Simulation summary

crystal, space group, theory, average electron speed at the Fermi level [10⁵ m/s], energy per atom referenced to the P-3m1 structure [meV atom⁻¹]
cubic CuI, "Fm-3m, cubic", PBE+D2, 4.002, 175.4